Computed values

| Compound | Space group | System | Theory | Remark | Result |
|---|---|---|---|---|---|
| LaCuO3 | P21/c | neutral La vacancy, 40-atom cell, from the pure elements | r2SCAN+D4 | - | formation energy 13.03 eV |
| Sc4GeS3 | - | (100) film, about 8 Å thick, with In for the outermost Sc | LDA | - | computed band gap 0.00 eV |
| neptunium silicide NpSi | Cmcm, no. 63 | (001) facet, t_film = 13.6 Å | r²SCAN | - | work function 4.11 eV |
| intermetallic CaHfIr | P4/nmm, no. 129 | - | r²SCAN | - | volume 24.4 Å³ per atom |
| barium tin oxide BaSn₂O₃ | C2/c, no. 15 | - | MACE-MPA-0 (machine-learned potential) | without LO-TO splitting | highest zone-center phonon frequency 560 cm⁻¹ |
| Heusler NbCo₂Al | - | point defect Sc_Nb, 1/8 substitution | PBEsol+DMFT | - | largest lasting moment of a d shell in the paramagnet 0.593 μB; largest instantaneous moment of a d shell 1.709 μB |
| Cu2Sb-type MnAlGe | - | - | r²SCAN | - | density of states within about 0.4 eV of the Fermi level 0.340 states/eV per atom; spin polarisation near the Fermi level 32.95 %; shear modulus (Hill average) 73.82 GPa; Young's modulus (Hill average) 181.4 GPa; elastic constant C11 176.1 GPa; elastic constant C12 77.92 GPa |
| intermetallic CoSn₂(101) surface | I4/mcm, no. 140 | t_film = 4.1 Å | r2SCAN+rVV10 | doubtful: it includes the strain energy of another functional's geometry | surface energy 0.94 J/m² |
| In4Al3Sb7 | Imm2 | - | r²SCAN | - | lattice constant a 4.517 Å; lattice constant b 31.60 Å; lattice constant c 6.386 Å |
| Ba2SrIn | I-4 | (100) surface, 14.1 Å film | PBEsol | - | work function 2.41 eV |
| intermetallic Mg₄IrPtIn₂(112̄0) surface | P6̄m2, no. 187 | t_film = 11.5 Å | LDA | doubtful: it includes the strain energy of another functional's geometry | surface energy 1.33 J/m² |
| silver copper fluoride AgCuF₃ | Pnma, no. 62 | - | PBEsol | doubtful | net magnetic moment 0.20 μB per atom |
| lithium aluminum telluride LiAlTe₂ | I4̄2d, no. 122 | point defect Co_Al, 1/10 substitution | r²SCAN | - | substitution energy 2.40 eV |
| SnWSe4 | P2/m | - | optB88-vdW | doubtful: it includes the strain energy of another functional's geometry | energy of mixing from SnSe2 and WSe2 in the P-3m1 structure 16.27 meV/atom |
| hafnium zirconium nitride HfZr₂N | Immm, no. 71 | (010) facet, t_film = 8.8 Å | HSE06 | - | computed band gap 0.00 eV |
| TaTiNb2Zn12 | I4/mmm | - | r²SCAN | - | volume 14.7 Å³ per atom |
| AlB2-type CrB₂(101̄1) surface | - | t_film = 5.8 Å | PBEsol | - | mean distance to the nearest neighbour 1.831 Å; distance between the film's outermost nuclei 4.387 Å; shortest distance between two atoms 1.659 Å |
| In₂Al₄As₃Sb₃ | P3m1, no. 156 | - | r²SCAN | - | lattice constant a 4.284 Å; lattice constant c 21.07 Å |
| PtTe2 | P-3m1 | - | r2SCAN+D3(BJ)-ATM | - | density of states within about 0.4 eV of the Fermi level 0.362 states/eV per atom |
| cesium palladium mercury bromide Cs₂PdHgBr₆ | I4/mmm, no. 139 | point defect S_Br (next to 1 Pd), 1/24 substitution | r²SCAN | doubtful: the result may have an error that comes from the set-up or the analysis | largest spin moment on one atom 0.480 μB |
| La2ScGe2 | P4/mbm | (100) surface, 11.2 Å film | HISS+SOC | doubtful: the smearing may have much effect on the result | work function 2.38 eV |
| Zn₄SeTe₃ | P4̄3m, no. 215 | neutral point defect Znᵢ, cell size N_atoms = 32 | r²SCAN | - | largest shift of a host atom 0.086 Å |
| intermetallic Y₃TiGa₁₂ | P4/mmm, no. 123 | neutral point defect Nᵢ, cell size N_atoms = 32 | MS0 | - | density of states within about 0.4 eV of the Fermi level 0.392 states/eV per atom |
| zirconium sulfide Zr₃S | P1, no. 1 | - | r2SCAN+D3(BJ)-ATM | - | density of states within about 0.4 eV of the Fermi level 0.730 states/eV per atom |
| SrIn2Bi | Pmmn | (100) surface, 9.7 Å film | r²SCAN | - | surface energy 0.43 J/m² |
| BaTeI | C2/m, no. 12 | neutral point defect Va_I, vs. pure elements, 30 atoms/cell | HSE06 | doubtful: it includes the strain energy of another functional's geometry | formation energy 2.82 eV |
| intermetallic RhPt₅In₂ | Pbam, no. 55 | neutral point defect Rh_In, cell size N_atoms = 32 | MS-PBEl | - | density of states within about 0.4 eV of the Fermi level 0.839 states/eV per atom |
| intermetallic LaYScGa₂ | F222, no. 22 | - | PET-MAD-S 1.6 (machine-learned potential) | - | energy of mixing from LaSc2Ga2 and LaY2Ga2 in the I4/mmm structure 10.14 meV/atom |
| MoPdRh7 | Imm2 | - | PBEsol | - | density of states within about 0.4 eV of the Fermi level 1.007 states/eV per atom; energy of mixing from MoPd8 and MoRh8 in the I4/mmm structure 13.91 meV/atom |
| intermetallic MnCo₅Al₄ | P4/mmm, no. 123 | neutral point defect Cᵢ, vs. pure elements, 40 atoms/cell | MACE-MPA-0 (machine-learned potential) | - | formation energy 1.70 eV |
| zirconium sulfide ZrS₂ | R3̄m, no. 166 | 2D sheet, 4-layer | vdW-DF3-opt1 | - | cleavage energy 0.29 J/m² |
| TaMo₃S₇Se | P3m1, no. 156 | point defect P_Se, 1/4 substitution | rVV10 | - | density of states within about 0.4 eV of the Fermi level 0.309 states/eV per atom |